First-principles data

AgMn12Se12At (P1) by HSE06 → formation energy -0.97 eV per atom
SrZn2As2 (P-3m1) by r2SCAN → formation energy -0.81 eV per atom
Re2N (P63/mmc) by r2SCAN → formation energy -0.05 eV per atom; vs observed: Re2N (phase not stated): formation enthalpy = 4.1 kJ/mol (298 K)
PbTi2O6 (C2/m) by r2SCAN+rVV10 → formation energy -2.58 eV per atom
ScWC2 (P63/mmc) by r2SCAN → formation energy -0.49 eV per atom
CuGa7Ti8O28 (P1) by HSE06 → formation energy -2.45 eV per atom
Li11Ga4C24 (P-3m1) by r2SCAN+rVV10 → formation energy -0.08 eV per atom
BiSb3Te6 (R-3m) by r2SCAN+rVV10 → formation energy -0.17 eV per atom